First-principles data

Q: What does DFT-r2SCAN give for interstitial H at the coincidence interface of C54 TiSi2(001) with Si-terminated 3C-SiC(111) (one solute atom per 0.59 nm², matched at 3:7 surface cells, rotated by 10.7°, SiC strained by 1.6% and 1%, with a the shortest axis and c the longest) (remark: not checked against measurements; an idealized interface, with no sites tried inside the SiC)?
A: The free-surface segregation energy from an interstitial site in bulk TiSi2 (negative if bound) (solute on the TiSi2 fracture surface) is -0.78 eV.

Q: What does DFT-r2SCAN give for interstitial N at the metastable form of the coincidence interface of C54 TiSi2(001) with N-terminated TiN(111) (one solute atom per 1.38 nm², matched at 7:19 surface cells, rotated by 4.2°, TiN strained by -3.1% and -3.6%, with a the shortest axis and c the longest) (remark: not checked against measurements; an idealized interface, with no sites tried inside the TiN; the clean interface may be only metastable; the fracture surfaces are metastable; the host has moments that may be an artifact; the conductor would break within itself first)?
A: The free-surface segregation energy from an interstitial site in bulk TiSi2 (negative if bound) (solute on the TiN fracture surface) is -0.40 eV.

Task: estimate the r²SCAN+rVV10 result for interstitial H at the coincidence interface of C54 TiSi2(001) with two sheets of graphene (one solute atom per 0.59 nm², matched at 1:4 surface cells, rotated by 0.1°, graphene strained by -2.8% and -3.4%, with a the shortest axis and c the longest) (remark: not checked against measurements; an idealized interface, with no sites tried inside the graphene).
Answer: free-surface segregation energy from an interstitial site in bulk TiSi2 (negative if bound) (solute on the TiSi2 fracture surface) -0.90 eV

Q: What does DFT-r2SCAN give for interstitial F at the coincidence interface of C54 TiSi2(001) with Ru(0001) (one solute atom per 0.79 nm², matched at 1:3 surface cells, rotated by 29.9°, Ru strained by 2% and 1.4%, with a the shortest axis and c the longest) (remark: not checked against measurements; an idealized interface, with no sites tried inside the Ru; the conductor would break within itself first)?
A: The free-surface segregation energy from an interstitial site in bulk TiSi2 (negative if bound) (solute on the TiSi2 fracture surface) is -4.59 eV.

Task: estimate the DFT-r2SCAN result for interstitial H at the coincidence interface of C54 TiSi2(001) with bcc Ta(110) (one solute atom per 1.18 nm², matched at 6:15 surface cells, rotated by 10.7°, Ta strained by 1.6% and 0.2%, with a the shortest axis and c the longest) (remark: not checked against measurements; an idealized interface, with no sites tried inside the Ta; the conductor would break within itself first).
Answer: free-surface segregation energy from an interstitial site in bulk TiSi2 (negative if bound) (solute on the Ta fracture surface) -1.66 eV

Task: estimate the DFT-r2SCAN result for interstitial H at the coherent interface of C54 TiSi2(001) with O-terminated α-quartz SiO2(0001) (one solute atom per 0.59 nm², matched at 1:1 surface cells, rotated by 0.1°, SiO2 strained by -2.9% and -3.4%, with a the shortest axis and c the longest) (remark: not checked against measurements; an idealized interface, with no sites tried inside the SiO2; the host has moments that may be an artifact; the conductor would break within itself first; the fracture surfaces are metastable; the bare oxygen-rich face may have a lower form).
Answer: free-surface segregation energy from an interstitial site in bulk TiSi2 (negative if bound) (solute on the TiSi2 fracture surface) -1.11 eV

Task: estimate the DFT-r2SCAN result for interstitial N at the coincidence interface of C54 TiSi2(001) with Ta-terminated WC-type TaN(0001) (one solute atom per 1.38 nm², matched at 7:19 surface cells, rotated by 4.2°, TaN strained by -1.2% and -1.8%, with a the shortest axis and c the longest) (remark: not checked against measurements; an idealized interface, with no sites tried inside the TaN; the host has moments that may be an artifact; the conductor would break within itself first).
Answer: free-surface segregation energy from an interstitial site in bulk TiSi2 (negative if bound) (solute on the TiSi2 fracture surface) -2.44 eV